Compound  Case  Functional  Remark  Molecular adsorption energy (negative if bound) [eV]
amorphous SiO2 with 4.1 OH per nm²  HfCl4 adsorbed on a full inhibitor layer of methanesulfonic acid (bound by MeSO3H + OH* → CH3SO3* + H2O; 3.4 per nm²), less one molecule per cell,, 1.45 nm² cell  ωB97M-V//r²SCAN+rVV10  not checked against measurements; one patch of a glass that a learned potential made; the slab has a lower form  -1.41
bare Ru(0001) surface  trichloro(cyclopentadienyl)hafnium adsorbed on a full inhibitor layer of (dimethylamino)trimethylsilane (bound by SiMe3(NMe2) → SiC5H14N* + ½ H2; 1.9 per nm²), 1.57 nm² cell  rev-vdW-DF2//r²SCAN+rVV10  not checked against measurements; it binds more strongly between the inhibitors  -0.45
amorphous Si3N4, surface groups: 4.3 NH2/nm² + 4.3 NH/nm²  bis(acetylacetonato)dioxomolybdenum adsorbed, 2.33 nm² cell  r²SCAN+rVV10  not checked against measurements; one patch of a glass that a learned potential made; the slab has a lower form  -1.21
amorphous Al2O3 with 7.2 OH per 100 Å² of surface  Mo(CO)6 adsorbed on a full inhibitor layer of (dimethylamino)dimethyl(octyl)silane (bound by SiMe2(nOct)(NMe2) + H* → SiC10H23* + C2H7N; 2.7 per nm²), less one molecule per cell,, 1.11 nm² cell  optB88-vdW//r²SCAN+rVV10  not checked against measurements; one patch of a glass that a learned potential made; the slab has a lower form  -0.75